[HISS] 4H-SiC [P63mc], Al on Si's site next to a vacancy of C, on the hexagonal site of Si and the quasi-cubic site of C, net spin 0 μB at charge -1 and 1 μB at charge -2, in a metastable form at charge -1 (remark: the spin is unsure; a lower electronic state was found; such barriers missed their lab check, and real ones can be far lower): classical capture barrier from the configuration-coordinate curves (electron capture at charge -1) = 0.05 eV, Marcus capture barrier (electron capture at charge -1) = 0.05 eV
[DD-r²SCAN] InGaZnO4 [P2/m], (Sn_Ga–V_Ga) defect complex, cation-ordered structure, total magnetic moment 1 μB for q = +1 and 2 μB for q = 0, metastable configuration at q = +1 (remark: may be a broken-symmetry spin state; one charge is never the lowest (negative U); the spin is unsure; the carrier's state changes on the way, so the curve is extrapolated; from an extrapolated curve; such barriers missed their lab check, and real ones can be far lower): classical capture barrier from the configuration-coordinate curves (electron capture at charge +1) = 0.53 eV
[DFT-HSE06] anatase TiO2 [I41/amd], Cr on Ti's site, net spin 1 μB at charge +3 and 2 μB at charge +2 (remark: the same atoms are lower as another defect; the spin is unsure; the carrier changes its orbital on the way; the host also self-traps holes; such barriers missed their lab check, and real ones can be far lower): classical capture barrier from the configuration-coordinate curves (hole capture at charge +2) = 0.05 eV, Marcus capture barrier (hole capture at charge +2) = 0.06 eV
[DFT-r2SCAN] HfZrO4 [Pc], Al on Zr's site next to interstitial H, net spin 0 μB at charge 0 and 1 μB at charge -1 (remark: one charge is never the lowest (negative U); one charge would lose its carrier to a band; from an extrapolated curve; such barriers missed their lab check, and real ones can be far lower): classical capture barrier from the configuration-coordinate curves (electron capture at charge 0) = 0.25 eV, Marcus capture barrier (electron capture at charge 0) = 0.26 eV
[HISS] α-Al2O3 [R-3c], C on Al's site next to a vacancy of O, net spin 0 μB at charge +3 and 1 μB at charge +2, in a metastable form at charge +3 (remark: one charge is never the lowest (negative U); from an extrapolated curve; such barriers missed their lab check, and real ones can be far lower): classical capture barrier from the configuration-coordinate curves (electron capture at charge +3) = 1.21 eV
[DFT-HSE06] wurtzite GaN [P63mc], B on Ga's site next to Be on Ga's site, net spin 1 μB at charge 0 and 0 μB at charge -1 (remark: the pair isn't bound at some charges; the carrier changes its orbital on the way; such barriers missed their lab check, and real ones can be far lower): classical capture barrier from the configuration-coordinate curves (electron capture at charge 0) = 0.81 eV
[DD-r²SCAN] cubic In2O3, Co_In, In site surrounded by 6 O atoms averaging 2.18 Å away, m_tot(q = +1) = 1 μB, m_tot(q = 0) = 2 μB, q = 0 not in its ground-state configuration (remark: a lower electronic state was found; from an extrapolated curve; such barriers missed their lab check, and real ones can be far lower): classical capture barrier from the configuration-coordinate curves (electron capture at charge +1) = 0.28 eV
[DD-r²SCAN] monoclinic HfO2 [P21/c], (W_Hf–V_O) defect complex, O site surrounded by 4 Hf atoms averaging 2.20 Å away, m_tot(q = +2) = 2 μB, m_tot(q = +1) = 1 μB, q = +2 not in its ground-state configuration (remark: such barriers missed their lab check, and real ones can be far lower): classical capture barrier from the configuration-coordinate curves (electron capture at charge +2) = 0.92 eV, Marcus capture barrier (electron capture at charge +2) = 0.79 eV
[DFT-HSE06] monoclinic ZrO2, Pd_Zr, net spin moment: 0 μB for charge -2, 1 μB for charge -3 (remark: such barriers missed their lab check, and real ones can be far lower): classical capture barrier from the configuration-coordinate curves (electron capture at charge -2) = 0.01 eV, Marcus capture barrier (electron capture at charge -2) = 0.01 eV
[HISS] cuprite (Cu2O), Cl_O, total magnetic moment 1 μB for q = 0 and 0 μB for q = -1, metastable configuration at q = 0 (remark: it has rearranged away from the named sites; one charge is never the lowest (negative U); one vibration describes it poorly; from an extrapolated curve; such barriers missed their lab check, and real ones can be far lower): classical capture barrier from the configuration-coordinate curves (hole capture at charge -1) = 0.66 eV
[DFT-r2SCAN] Ge, (C_Ge–C_Ge) defect complex, net spin moment: 0 μB for charge 0, 1 μB for charge -1 (remark: the pair isn't bound at some charges; one vibration describes it poorly; such barriers missed their lab check, and real ones can be far lower): classical capture barrier from the configuration-coordinate curves (hole capture at charge -1) = 0.17 eV
[DFT-r2SCAN] hexagonal La2O3 [P-3m1], O_i, total magnetic moment 0 μB for q = 0 and 1 μB for q = -1, metastable configuration at q = 0 (remark: one charge is never the lowest (negative U); one vibration describes it poorly; the host also self-traps holes; such barriers missed their lab check, and real ones can be far lower): classical capture barrier from the configuration-coordinate curves (hole capture at charge -1) = 0.22 eV